bare Cu(111), reaction [C2H3O2]* + Hf(OiPr)4 → OiPr* + [C2H3O2]Hf(OiPr)3* (Hf(OiPr)4 = tetraisopropoxohafnium) at a full inhibitor layer of acetic acid (bound by AcOH → C2H3O2* + ½ H2; 6.7 per nm²), less one molecule per cell,, 1.48 nm² cell
functional: r²SCAN+rVV10
remark: an unconfirmed saddle
Bader charge of the reacting Cu atom at the transition state: 0.27 e
Bader charge of the reacting Hf atom at the transition state: 2.72 e

β-Si$_{3}$N$_{4}$(0001) with 6.0 OH/nm² and 6.0 NH/nm², reaction O-H* + Ru(C6H6)(chd) → O-Ru(chd)(C6H6·H)* (Ru(C6H6)(chd) = (benzene)(1,3-cyclohexadiene)ruthenium), at a gas pressure of 10 Pa, in a 1.50 nm² simulation cell
functional: transition-state theory on HSE06-D3(BJ)//r²SCAN+rVV10
remark: r2SCAN+rVV10 missed its lab check on sticking probabilities; a lower path may exist; the product can fall back, so it assumes a further step that takes 1 s; the slab has a lower form; with estimated vibrations
log10 of the net rate per site in s⁻¹, ignoring competing reactions (150 °C): -21.3
log10 of the net rate per site in s⁻¹, ignoring competing reactions (250 °C): -20.2
log10 of the net rate per site in s⁻¹, ignoring competing reactions (350 °C): -19.3
log10 of the net rate per site in s⁻¹, ignoring competing reactions (450 °C): -18.7